orthorhombic ZnZr₃P (Cmcm, No. 63); PET-MAD-S 1.6 (machine-learned potential) (remark: doubtful: it relaxed to a cell whose proportions differ from the given one's by over 8%); lowest zone-center optical phonon frequency (negative if imaginary) 75.67 1/cm
triclinic Nb₉S₈ (P1, No. 1); PET-OMat-S (machine-learned potential); lowest zone-center optical phonon frequency (negative if imaginary) 114.3 1/cm
vacancy-ordered double perovskite cesium hexaiodotellurate; r²SCAN+D3(BJ)-ATM; lowest zone-center optical phonon frequency (negative if imaginary) 14.03 1/cm; mean electronic dielectric constant ε∞ 5.056; long-wavelength index of refraction (isotropic average) 2.248; optical birefringence (extraordinary minus ordinary) 0.000
PbFI, 2D sheet, +2% uniaxial strain in its plane, at right angles to a shortest lattice vector; r2SCAN meta-GGA; lowest zone-center optical phonon frequency (negative if imaginary) 32.20 1/cm
rhombohedral Y₄Ge₂SeS (R3m, No. 160); SevenNet-0 (machine-learned potential); lowest zone-center optical phonon frequency (negative if imaginary) 29.46 1/cm
tetragonal In₅RuHf (P4/mmm, No. 123); DFT (PBEsol); lowest zone-center optical phonon frequency (negative if imaginary) 78.76 1/cm
monoclinic Ag₂Sb₂MnS₆ (C2/m, No. 12); DFT (PBEsol); lowest zone-center optical phonon frequency (negative if imaginary) 35.50 1/cm
tetragonal Ga₃LiAs₂Se₂ (P4̄m2, No. 115); MACE-MPA-0 (machine-learned potential); lowest zone-center optical phonon frequency (negative if imaginary) 54.34 1/cm
monoclinic Al₈N₂AsP₃Sb₂ (C2, No. 5); SevenNet-0 (machine-learned potential); lowest zone-center optical phonon frequency (negative if imaginary) 69.87 1/cm
tetragonal Bi₂Mg₂RbCs (P4mm, No. 99); r2SCAN meta-GGA; lowest zone-center optical phonon frequency (negative if imaginary) 49.67 1/cm
La2SiO5 (C2/c); DFT (PBEsol); lowest zone-center optical phonon frequency (negative if imaginary) 50.95 1/cm; mean electronic dielectric constant ε∞ 3.595; long-wavelength index of refraction (isotropic average) 1.896 [observed: La2SiO5 (P21/c): refractive index = 1.855 (at 589 nm, middle principal value)]
Cu3In2Sb (P4/mmm); PET-OMAD-S (machine-learned potential) (remark: doubtful: it relaxed to a cell whose proportions differ from the given one's by over 8%); lowest zone-center optical phonon frequency (negative if imaginary) -49.13 1/cm
rhombohedral In₂YKI₆ (R3, No. 146); SevenNet-l3i5 (machine-learned potential); lowest zone-center optical phonon frequency (negative if imaginary) 19.20 1/cm
tetragonal Sn₄Ta₂Sc (I4/mmm, No. 139); PET-MAD-S 1.6 (machine-learned potential); lowest zone-center optical phonon frequency (negative if imaginary) -51.85 1/cm
monoclinic C₅H₁₁NO₂ (P2₁/c, No. 14), at 4 GPa; r²SCAN+D3(BJ); lowest zone-center optical phonon frequency (negative if imaginary) 57.34 1/cm
GeSiC3 (Imm2); PET-OMat-S (machine-learned potential); lowest zone-center optical phonon frequency (negative if imaginary) 107.3 1/cm
SrSbAsO6 (P312); DFT (PBEsol); lowest zone-center optical phonon frequency (negative if imaginary) 126.5 1/cm; mean electronic dielectric constant ε∞ 3.525; absorption edge at α = 10 μm⁻¹ 4.161 eV; reflectance at 589 nm 11.19 %; 589 nm refractive index 2.005; extinction coefficient κ (λ = 589 nm) 0.000
monoclinic Pt₆Eu₂Si (C2/m, No. 12); PET-OMat-S (machine-learned potential); lowest zone-center optical phonon frequency (negative if imaginary) 55.57 1/cm
indium(I) oxide, 2D sheet; optB88-vdW; lowest zone-center optical phonon frequency (negative if imaginary) -91.37 1/cm
rhombohedral Sn₃La₄ (R3̄, No. 148); DFT (PBEsol); lowest zone-center optical phonon frequency (negative if imaginary) 41.56 1/cm
Zr2PtNi (Amm2); PET-OMat-S (machine-learned potential); lowest zone-center optical phonon frequency (negative if imaginary) 115.2 1/cm
orthorhombic Zn₂Pb₃S₂Te₃ (Imm2, No. 44); PET-MAD-S 1.6 (machine-learned potential); lowest zone-center optical phonon frequency (negative if imaginary) -36.81 1/cm
urea phase I (CH₄N₂O), at 2 GPa; rVV10; lowest zone-center optical phonon frequency (negative if imaginary) 29.34 1/cm
GeP2O6F2 (P-3); SevenNet-0+D3(BJ) (machine-learned potential); lowest zone-center optical phonon frequency (negative if imaginary) 128.5 1/cm